Simulation summary

A Ga atom (with a share of the trapped electrons; neighbours O at 1.88, 1.90, 1.98 and 2.01 Å; nearest metal In at 2.62 Å; 4.37 Å from the defect) at interstitial H (charge -1; as a hydroxyl; nearest metals Ga at 2.2 Å, In at 2.5 Å, Zn at 2.6 Å, Ga at 2.7 Å and Ga at 2.8 Å) in amorphous InGaZnO4 (cooled at 3 K/ps) was studied in r²SCAN (remark: a learned potential made the glass; it may ionize in a larger cell; metals trap two of the electrons, and in HSE06 such forms are almost never as stable as charge +1; includes a lasting rearrangement of the glass), where its change in s-orbital occupation in the atomic sphere relative to the same atom in the defect-free structure equals 0.06.